Simulation summary

Task: estimate the harmonic transition-state theory on RPBE//rev-vdW-DF2 result for the reaction cyclo[C(CHCH2)CH(O)CHCHCHCH]* + O* → cyclo[C(CHCH)CH(O)CHCHCHCH]* + OH* on Ru(10-15).
Answer: log10 of the forward rate constant in site⁻¹ s⁻¹ at 200 °C and unit coverages -7.3, log10 of the forward rate constant in site⁻¹ s⁻¹ at 300 °C and unit coverages -3.8, log10 of the forward rate constant in site⁻¹ s⁻¹ at 400 °C and unit coverages -1.4 and log10 of the reverse rate constant in s⁻¹ at 300 °C, per site at unit coverages 0.9

Q: What does harmonic transition-state theory on RPBE//rev-vdW-DF2 give for CH₃CH(CH₃)O(ads) → CH₃C(CH₃)O(ads) + H(ads) on the Mo(110) surface?
A: The log10 of the forward rate coefficient in s⁻¹ at 200 °C is 4.2, the log10 of the forward rate coefficient in s⁻¹ at 300 °C is 5.7, the log10 of the forward rate coefficient in s⁻¹ at 400 °C is 6.8 and the log10 of the reverse rate constant in s⁻¹ at 300 °C, per site at unit coverages is 6.4.